First-principles data

Calculations on Sm2YCuO5 [P2_1/m, monoclinic] with r2SCAN yield an average volume per atom of 14.9 Å^3/atom.
With r2SCAN, we obtain for Mg4V4Cr5Cu4Zn3Sn4 [C2/m, monoclinic] a volumetric mass density of 6.44 g/cm^3, a cohesive energy (E_coh) of 3.20 eV/atom and a N(E_F) of 0.315 per eV per atom.
Calculations on Mn7SiO16 [Immm, orthorhombic] with r2SCAN+U yield a calculated band-gap energy of 0.80 eV.
With r2SCAN+rVV10, we obtain for Na3CaY3Te7 [R3m, rhombohedral] an average volume per atom of 31.4 Å^3/atom.
Calculations on SrTcO3 [Pm-3m] (j: 0.4, double counting: following, bands: pbesol, kelvin: 600) with PBEsol+DMFT at 600 K with J = 0.4 eV yield a spectral weight on magnetic ions normalised to the total at the poorer edge of the DMFT energy gap, assigned 0 if there is no gap or a broad band sets it of 0.00 %.
With r2SCAN, we obtain for TiTcO4(2 0 -1) surface [C2/m, monoclinic] an ionisation energy of 6.40 eV.
Calculations on chalcopyrite BeSiAs2(1 0 1) surface with r2SCAN yield a surface formation energy of 1.07 J/m^2.
Calculations on NiW2O6 [C2/m, monoclinic] with r2SCAN+U yield an average volume per atom of 11.8 Å^3/atom.
Calculations on VRu2B [P21/c] with r2SCAN yield a volumetric mass density of 9.48 g/cm^3, an energy relative to competing phases of 88 meV per atom, a cohesive energy (E_coh) of 6.23 eV/atom and a N(E_F) of 0.68 per eV per atom.
With r2SCAN, we obtain for Co5Ir2Ga [Amm2, orthorhombic] an E_form of -0.04 eV/atom.
Calculations on Cu4CrSe5 [P2/m, monoclinic] with r2SCAN+rVV10 yield an average volume per atom of 19.3 Å^3/atom.
With r2SCAN+U, we obtain for MnGa3O6 [P1, triclinic] an average volume per atom of 9.8 Å^3/atom.
Calculations on Fe2WO6 [P-31m, trigonal] with HSE06 yield a calculated band-gap energy of 2.80 eV.
Calculations on MnIr2O5 [Pmn2_1, orthorhombic] with r2SCAN+U yield a magnetic moment of 0.00 μB/atom.
Calculations on Sr2GaCrPO3 [P4/nmm, tetragonal] with r2SCAN yield a magnetic moment of 0.00 μB/atom.
With r2SCAN+rVV10, we obtain for Y4AuTe3 [Cmmm, orthorhombic] a calculated band-gap energy of 0.00 eV.